Simulation summary

isolated Ag_ad on Cu(100) (biaxial tension, ε = 1.5%) | GGA-PBEsol (remark: not checked against measurements) | Ea for hopping along the fast-diffusion direction: 0.484 eV | adatom–surface atom exchange barrier, Eex: 0.946 eV
one Mo atom adsorbed on two Re monolayers grown pseudomorphically on Ru(0001) | RPBE (remark: not checked against measurements; the added element's arrangement is assumed) | Ea for hopping along the fast-diffusion direction: 0.344 eV
Cu monomer on a monolayer of Pd strained pseudomorphically to W(110) | r2SCAN+rVV10 (remark: not checked against measurements; the added element's arrangement is assumed) | Ea for hopping along the fast-diffusion direction: 0.285 eV